{"compound": "Cr2SiO5", "space_group": "P-1", "system": "temperature: 600, mass of: Cr, mass: 27.0", "method": "Boltzmann equation in the hybrid HSE06, with Cr's mass set to 27", "remark": "without scattering by spins", "average κL at 600 K (HSE06 BTE, one element's mass modified) [W/(m K)]": 16.45, "largest principal value of the HSE06 BTE lattice thermal conductivity tensor at 600 K after mass substitution on one element [W/(m K)]": 18.53, "HSE06 Boltzmann-transport lattice thermal conductivity κl along the poorest-conducting direction at 600 K after mass substitution on one element [W/(m K)]": 15.16, "HSE06 BTE anisotropy factor of κ_lat (max/min over directions) at T = 600 K with the mass of one atomic species changed": 1.22, "mean lattice thermal conductivity κl at 600 K from HSE06 Boltzmann transport, with all elements monoisotopic and one assigned a different mass [W/(m K)]": 16.50, "κL along a at 600 K (HSE06 BTE, one element's mass changed) [W/(m K)]": 15.16}